Calculated properties

isolated slab with 4 metal-atom layers built from bulk non-polar Pbcn HfO2 in the (010) orientation, clean slab, indexed to a 4.9 × 5.7 × 5.2 Å bulk cell by r²SCAN+rVV10 (remark: not checked against measurements) → cation-plane spacing d(1–2), numbered from the outermost plane, mean of top and bottom 2.787 Å, cation-plane spacing d(2–3), numbered from the outermost plane, mean of top and bottom 2.826 Å
Ru (0001), bare, reaction [S]* + Ru(tmm)(CO)3 → [S]Ru(tmm)(CO)2* + CO (Ru(tmm)(CO)3 = tricarbonyl(trimethylenemethane)ruthenium) at a full inhibitor layer of benzenethiol (bound by PhSH → C6H5* + S* + ½ H2; 1.9 per nm²), A = 1.57 nm² per cell by r²SCAN+rVV10 (remark: an unconfirmed saddle) → length of the reacting Ru–S bond in the transition-state structure 2.94 Å, length of the reacting Ru–C bond in the transition-state structure 2.65 Å
gas-phase reaction ZnH(OtBu) → ZnH(OH) + Me2C=CH2 by PBE0-D3(BJ) (remark: not checked against measurements) → single-step barrier height in enthalpy at 298 K 243.4 kJ mol⁻¹, one-step activation entropy at 298 K and 1 bar 13 J/(mol K)
hexagonal La2O3 (P-3m1), Mn(La), energetically preferred configuration in each charge state by HSE06 (remark: the supercell may bias an open shell's anisotropy; not checked against measurements) → Fermi level above E_V at which the stable charge state changes between +2 and 0, for a hydrostatic volume change of -1.5% 1.404 eV, Fermi level above E_V at which the stable charge state changes between +2 and 0, for a hydrostatic volume change of +1.5% 1.510 eV, (+2/0) charge transition level above the VBM at -2% biaxial strain in the (001) plane 1.584 eV, (+2/0) charge transition level above the VBM at +2% biaxial strain in the (001) plane 1.250 eV, thermodynamic transition level (+2/0) relative to the valence band maximum, uniaxial stress along [100] giving -1% strain, energetically preferred orientation 1.426 eV, thermodynamic transition level (+2/0) relative to the valence band maximum, uniaxial stress along [100] giving +1% strain, energetically preferred orientation 1.408 eV
the aqueous equilibrium C2H4N3⁺ ⇌ C2H3N3 + H⁺, ligand, in any protonation state: 1,2,3-triazole by r²SCAN-D4/SMD//B3LYP-D4 with no outer waters and a literature proton hydration energy (remark: the same calculation in ωB97M-V/SMD missed its lab check; the method's mean absolute error on like measurements is 3.4 log units) → negative base-10 logarithm of the acid dissociation constant at 25 °C -0.8
o-ZrO2 (Pca2₁, polar), film orientation (001), biaxial strain -2%, switching mode uniform, path via tetragonal by r²SCAN+rVV10 → mean anion–cation relative displacement 0.611 Å, anion effective charge Z_eff averaged over its displacement -2.04 e
4H-SiC, F(C)-Va(Si) associate, 4H polytype, charge 0, spin 1/2, on the hexagonal site of C and the quasi-cubic site of Si, about C1 symmetry, nucleus: Si with 4 C at 1.83 to 1.90 Å, 1.83 Å from the atom with the most spin, the 2nd highest in isotropic coupling's size of 3 such by PBEsol on HSE06 geometries (remark: the isotropic part lacks core polarization) → ²⁹Si a_iso 19.2 MHz, ²⁹Si dipolar hyperfine coupling T (A∥ = a_iso + 2T) 0.23 MHz
β-Si3N4, Rh(Si), M_tot = 2 μ_B at q = -1, M_tot = 3 μ_B at q = -2 by r2SCAN (remark: this method missed its lab check) → (−1/−2) level relative to the valence band maximum 2.83 eV, (−1/−2) level's depth below the conduction band minimum 2.16 eV
the gas-phase dissociative ionization e⁻ + WO2I2 → WOI2⁺ + O + 2 e⁻ by B2GP-PLYP-D3(BJ)//ωB97X-D3(BJ) (remark: not checked against measurements) → minimum energy thermochemically required for the reaction at 0 K 15.26 eV
cubic In2O3, F(O)-Zn(In) associate, 0 charge state, on the indium site with 6 oxygen neighbors between 2.13 and 2.23 Å by r2SCAN (remark: such values missed their lab check) → defect-induced change in the 1s binding energy of one oxygen atom 3.3 Å from the center of the defect (initial-state model, relative to the perfect crystal) 0.11 eV, defect-induced change in the 1s binding energy of one oxygen atom 3.5 Å from the center of the defect (initial-state model, relative to the perfect crystal) 0.26 eV, defect-induced change in the 1s binding energy of one oxygen atom 3.6 Å from the center of the defect (initial-state model, relative to the perfect crystal) 0.00 eV, defect-induced change in the 1s binding energy of one oxygen atom 4.3 Å from the center of the defect (initial-state model, relative to the perfect crystal) 0.04 eV, defect-induced change in the 1s binding energy of one oxygen atom 4.4 Å from the center of the defect (initial-state model, relative to the perfect crystal) 0.12 eV
amorphous In-Zn oxide (In:Zn = 5:1), In atom (bonded to 6 O at 2.12 to 2.39 Å), defect-free, quenched sample 2 by HSE06 on r²SCAN geometries (remark: such values missed their lab check, which had only other elements; a learned potential made the glass) → indium-115 quadrupolar coupling C_Q 233 MHz
the gas-phase dissociative electron attachment e⁻ + BCl2(OH2) → BCl(OH2)⁻ + Cl by r²SCAN-D4//ωB97X-D3(BJ) (remark: not checked against measurements) → minimum energy thermochemically required for the reaction at 0 K 3.48 eV
intermediate complex in the ligand exchange TiCl4 + AlI3 → TiCl3I + AlClI2 in the gas phase, S = 0, new bonds formed and old bonds not yet broken by ωB97X-D3(BJ) → entropy relative to the separated reactants at 298 K and 1 bar -159.0 J/(mol K), net charge of the first reactant fragment from Hirshfeld population analysis -0.02 e
w-AlN:Er with Er at 4.17% of cation sites, fully relaxed, one Al46Er2N48 SQS, lowest unconstrained polarization switching pathway found for 48 f.u. by HSE06 on r²SCAN+rVV10 geometries (remark: not checked against measurements) → activation barrier for ferroelectric switching 81.3 meV per formula unit
InGaZnO4 in the amorphous phase, O atom (bonded to 3 In and 1 Zn; 3.45 Å from the defect) at interstitial H (charge +1; as a hydroxyl; nearest metals In at 2.5 Å, In at 2.7 Å, In at 2.7 Å, Ga at 2.7 Å and Ga at 2.8 Å) by HSE06 on r²SCAN geometries (remark: such values missed their lab check; a learned potential made the glass) → C_Q(¹⁷O) -3.24 MHz
gas-phase dissociative electron attachment e⁻ + Y(iPr-fmd) → Y + iPr-fmd⁻, iPr-fmd: N,N'-diisopropylformamidinato by B2GP-PLYP-D3(BJ)//ωB97X-D3(BJ) (remark: not checked against measurements; an atom's spin-orbit lowering may be too small) → minimum energy thermochemically required for the reaction at 0 K 2.78 eV